DFT results

hexagonal Gd2Ni3Si (space group P6_3/mmc, No. 194), (10-10) face | DFT (r2SCAN) | surface energy σ 1.35 J m-2
Sr2AgScO4 (space group P21/c) | hybrid DFT (HSE06) | calculated min. direct gap 3.33 eV